Formula & Symmetry & System & Functional & Remark & Surface energy [J/m²] \\
\hline
Zr$_{6}$C$_{5}$ & C2/m & (131)-oriented surface & DFT-r2SCAN & - & 1.82 \\
ZrGeSi & Cmcm & (010)-oriented surface & DFT-r2SCAN & - & 1.32 \\
Ni2Pd & Immm & (011) surface & DFT-r2SCAN & - & 2.02 \\
SnB$_{2}$O$_{3}$F$_{2}$ & P31m & (10$\bar{1}$1)-oriented surface & DFT-r2SCAN & - & 0.63 \\
Rb$_{2}$CaF$_{4}$ & I4/mmm & (100)-oriented surface & DFT-r2SCAN & - & 0.35 \\
Cs$_{2}$SiS$_{3}$ & C2/m & (11$\bar{2}$)-oriented surface & r2SCAN+rVV10 & perhaps lowered by a distortion & 0.29 \\
La$_{7}$LuTa$_{8}$O$_{8}$N$_{16}$ & Cm & (010)-oriented surface & DFT-r2SCAN & may be polar & 1.91 \\
PrEu & P$\bar{6}$m2 & (10$\bar{1}$0)-oriented surface & DFT-r2SCAN & - & 0.71 \\
Gd$_{3}$B$_{2}$N$_{4}$ & Immm & (110)-oriented surface & DFT-r2SCAN & - & 1.31 \\
CuGe$_{2}$P$_{3}$ & Cc & (010)-oriented surface & r2SCAN+rVV10 & - & 1.05 \\
orthorhombic dibarium silicate & - & (210)-oriented surface & DFT-r2SCAN & - & 0.81 \\
Hf$_{2}$CoCuSn$_{2}$ & I$\bar{4}$2d & (103)-oriented surface, NM calculation & DFT-r2SCAN & may be polar & 2.06 \\
CoPd$_{3}$Si$_{8}$ & Pm$\bar{3}$m & (221)-oriented surface, NM calculation & DFT-r2SCAN & - & 1.03 \\
PdBi$_{3}$ & Im$\bar{3}$ & (211)-oriented surface & DFT-r2SCAN & - & 0.54 \\
Y$_{6}$RhAg$_{5}$ & Cmmm & (041)-oriented surface & DFT-r2SCAN & - & 1.09 \\
Pd$_{4}$B & C2/c & (100)-oriented surface & RPBE & - & 1.08 \\